scheelite-type scandium orthovanadate(001) | r2SCAN meta-GGA | surface energy 0.70 J/m²
TiTa2N5 (Cmcm) | r2SCAN meta-GGA | energy of formation -1.11 eV per atom
orthorhombic Ca2ZnHfO5 (Pnma) | r2SCAN meta-GGA | bulk modulus 128 GPa
trigonal Be4AlC2N (P3m1), neutral missing N atom (VN), N-rich limit | r2SCAN meta-GGA | defect formation energy 4.89 eV
hexagonal GaO(OH) (gallium oxide hydroxide) (P63mc) | r²SCAN+rVV10 | net moment 0.00 μB per atom
CsCl-type CaPd(111) | r2SCAN meta-GGA | work function 3.10 eV
Sc2Co3Ga (P63/mmc), (10-11) surface | r2SCAN meta-GGA | surface energy 1.98 J/m²
triclinic La12Cu11AuO36 (P-1) | r2SCAN meta-GGA | energy of formation -2.23 eV per atom